DFT results

interstitial O near the interfaces of SiO2 on 4H-SiC(0001) and (000-1), 7.2 Å from interface 1 into the 4H-SiC, Si-face (0001) 4H-SiC in contact with SiO2, 1×C + 2×Si bonds for Q = +2, 4×Si bonds for Q = -2 by TASK (remark: one site in one model; a metastable level in HSE06; the same calculation in HSE06 missed its lab check) → Et − Ev (-1/-2), 4H-SiC 0.59 eV